First-principles data

HISS predicts that Co2HfSi2 (cobalt hafnium silicide) in Fmmm has a calculated Eg of 0.00 eV.

DD-r²SCANH gives CsBrF2 in Pnnm a calculated Eg of 7.96 eV.